First-principles data

Calculations on hafnium on the zirconium site in ScZr3O (space group R-3m) (on 1 of 21 sublattice sites) with r²SCAN yield a density of states within about 0.4 eV of the Fermi energy of 0.900 states/eV per atom. Calculations on palladium on the platinum site in Pt3Bi2Se2 (space group I213) (on 1 of 12 sublattice sites) with GGA-PBEsol yield a density of states within about 0.4 eV of the Fermi energy of 0.272 states/eV per atom. With r²SCAN+SOC, we obtain for Co2AlSi2 (space group P-3m1) a density of states within about 0.4 eV of the Fermi energy of 0.325 states/eV per atom. Calculations on bismuth on the silver site in RhAgF6 (space group R-3) (on 1 of 4 sublattice sites) with LDA yield a density of states within about 0.4 eV of the Fermi energy of 0.680 states/eV per atom, a degree of spin polarisation around EF of -34.96 %, a total spin moment ms of the cell of 6.111 μ_B and a maximum spin magnetic moment on a single atom of 0.840 μ_B. With HSE, we obtain for In substituting for Ru in RuN2 (space group Pnnm) (1 in 8) a density of states within about 0.4 eV of the Fermi energy of 0.136 states/eV per atom. With GGA-PBEsol, we obtain for cobalt on the rhodium site in Ca2LaRh (space group Cmcm) (on 1 of 6 sublattice sites) a density of states within about 0.4 eV of the Fermi energy of 0.773 states/eV per atom. With SOGGA11, we obtain for Mg5Ag5Zn2 (space group C2/m) a density of states within about 0.4 eV of the Fermi energy of 0.329 states/eV per atom. Calculations on InGaP2 (space group P4/mmm) with BEEF-vdW yield a density of states within about 0.4 eV of the Fermi energy of 0.493 states/eV per atom and a ΔE_mix vs. Fm-3m InP and Fm-3m GaP of 46.69 meV/atom. Calculations on a neutral calcium vacancy in CaZn4Al2 (space group I4/mmm) (supercell of 28 atoms) with GGA-PBEsol yield a density of states within about 0.4 eV of the Fermi energy of 0.340 states/eV per atom. With BLYP, we obtain for silver on the iridium site (next to 11 Ir and 1 W) in WIr8 (space group I4/mmm) (on 1 of 24 sublattice sites) a density of states within about 0.4 eV of the Fermi energy of 0.809 states/eV per atom. With HSE03, we obtain for tantalum on the iridium site in NbIr (space group P4/mmm) (on 1 of 16 sublattice sites) a density of states within about 0.4 eV of the Fermi energy of 0.575 states/eV per atom. With optB88-vdW, we obtain for a neutral copper vacancy (4-fold site) in Sr2AgCu3Sb4 (space group P-4m2) (supercell of 30 atoms) a density of states within about 0.4 eV of the Fermi energy of 0.361 states/eV per atom.